Compound & Case & Method & Separation between the manganese atom and each of its 3 nearest oxygen atoms [Å] & Mn–O stretching force constant for the 3 nearest O neighbors [eV/Å²] & d(Mn–O) for the 4th nearest O atom [Å] & Mn–O stretching force constant for the 4th nearest O atom [eV/Å²] & Manganese–oxygen separation for the 5th to 6th closest neighbouring oxygen atoms [Å] & Radial spring constant between manganese and the 5th to 6th closest oxygen atoms [eV/Å²] \\
\hline
β-gallium sesquioxide & Mn$_{\mathrm{Ga}}$, octahedrally coordinated Ga site, +1 charge state, spin with 3 unpaired electrons & GGA-PBEsol & 1.88 & 7.5 & 1.94 & 5.2 & 1.98 & 3.3 \\